Computed values

Calculations on intermetallic BaPtInSn2 (space group Imm2) with vdW-DF3-opt1 yield a formation energy of -0.69 eV per atom.
With vdW-DF-cx, we obtain for intermetallic Ti2PdAl3 (space group R-3m) a formation energy of -0.54 eV per atom.
Calculations on YRu2AlSi (yttrium ruthenium aluminum silicide) (space group I4mm) with r²SCAN yield a formation energy of -0.76 eV per atom.
Calculations on orthorhombic CsSnBr3 with PET-OMat-S (machine-learned potential) yield a formation energy of -1.37 eV per atom.
With r²SCAN, we obtain for Zn2Mg2SeTe3 (space group R3m) a formation energy of -0.89 eV per atom.
Calculations on PdO2 (space group P63mc) with DFT-LDA (remark: doubtful: it includes the strain energy of another functional's geometry) yield a formation energy of -0.72 eV per atom.
When CaN6 (Fddd) is measured, the formation enthalpy is 14 kJ/mol (orthorhombic). Calculations on CaN6 (space group Fddd) with DFT-LDA yield a formation energy of -0.63 eV per atom.
Calculations on TiCo2Al2 (space group I4/mmm) with SCAN+rVV10 (remark: doubtful: it relaxed to a cell whose proportions differ from the given one's by over 8%) yield a formation energy of -0.39 eV per atom.
Calculations on Ba2CN2O (space group R-3m) with HSE yield a formation energy of -1.43 eV per atom.
With PET-OMat-S (machine-learned potential), we obtain for Sr2CaZr3N6 (space group C2/m) a formation energy of -1.44 eV per atom.
Calculations on Mg2Pb2SnS5 (magnesium lead tin sulfide) (space group R3m) with r2SCAN+rVV10+SOC yield a formation energy of -0.98 eV per atom.
With HSE, we obtain for In4PN3 (space group Cm) a formation energy of 0.13 eV per atom.
With GGA-PBEsol, we obtain for K6S2Se (space group I4/mmm) a formation energy of -1.08 eV per atom.
Calculations on Ag2CdGeS2Te2 (space group Fmm2) with DFT-LDA (remark: doubtful: it includes the strain energy of another functional's geometry) yield a formation energy of -0.18 eV per atom.
Calculations on Pt7Cu (space group Fm-3m) with PET-OMat-S (machine-learned potential) yield a formation energy of -0.07 eV per atom.
Calculations on IrCoAl2 (space group Fm-3m) with MACE-MPA-0 (machine-learned potential) yield a formation energy of -0.78 eV per atom.
Calculations on Y2GaAlC (yttrium gallium aluminum carbide) (space group P4/mmm) with vdW-DF2 yield a formation energy of -0.50 eV per atom.
With TPSS, we obtain for I4BrF3 (space group Imm2) (remark: doubtful: it includes the strain energy of another functional's geometry) a formation energy of -0.63 eV per atom.
With r²SCAN, we obtain for Na3LiH4Se4 (space group P1) a formation energy of -0.70 eV per atom.
Calculations on AlGaSe3 (aluminum gallium selenide) (space group Cc) with r²SCAN yield a formation energy of -0.84 eV per atom.
Calculations on CaLaTi2O6 (calcium lanthanum titanium oxide) (space group R32) with SevenNet-l3i5 (machine-learned potential) yield a formation energy of -3.21 eV per atom.
Calculations on CsK2In2I5 (cesium potassium indium iodide) (space group C2/m) with r²SCAN yield a formation energy of -1.35 eV per atom.
With GGA-PBEsol, we obtain for intermetallic TaRhPtPd (space group I-4m2) a formation energy of -0.61 eV per atom.
Calculations on intermetallic MoPd (space group Pmma) with MACE-MPA-0 (machine-learned potential) yield a formation energy of 0.00 eV per atom.
Calculations on Sc3HfZr2P6 (scandium hafnium zirconium phosphide) (space group C2/m) with PET-OMAD-S (machine-learned potential) yield a formation energy of -1.52 eV per atom.
Calculations on Cu3BiS2Te2 (space group Cmm2) with r²SCAN yield a formation energy of 0.02 eV per atom.
With MACE-MPA-0 (machine-learned potential), we obtain for intermetallic Hf2WPt (space group Fm-3m) a formation energy of -0.51 eV per atom.
With GGA-PBEsol, we obtain for Na3TaSe2Po2 (space group Fmm2) a formation energy of -0.63 eV per atom.
Calculations on MgZnRb2F6 (magnesium zinc rubidium fluoride) (space group Fm-3m) with HSE yield a formation energy of -3.04 eV per atom.
When Ta4Al (phase not stated) is measured, the formation enthalpy is -0.0902 eV/atom (298 K, Knudsen effusion mass spectrometry). Calculations on Ta4Al (space group I4/m) with SevenNet-0 (machine-learned potential) (remark: doubtful: it relaxed to a cell whose proportions differ from the given one's by over 8%) yield a formation energy of -0.10 eV per atom.
Calculations on SrMgZn2Ge2 (strontium magnesium zinc germanide) (space group P-3m1) with MS0 (remark: doubtful: it includes the strain energy of another functional's geometry) yield a formation energy of -0.33 eV per atom.
With DFT-LDA, we obtain for Ga2S2Te (space group I41md) a formation energy of -0.65 eV per atom.